a near-interface Ge dangling bond with two Si and one Ge back-bonds at SiO₂ on strain-relaxed Si₀.₂₅Ge₀.₇₅(001) (1.4 Å into the Si0.25Ge0.75 from interface 1, total charge +1, reaction: Ge-H → bare Ge + H in a nearby bond) was studied in r2SCAN (remark: one path at one site in one model; the same calculation in HSE06 missed its lab check), where its energy of the transition state relative to the neutral passivated site alone and a hole at the valence edge of Si0.25Ge0.75 equals 2.36 eV and its energy of the final state relative to the neutral passivated site alone and a hole at the valence edge of Si0.25Ge0.75 equals 1.83 eV.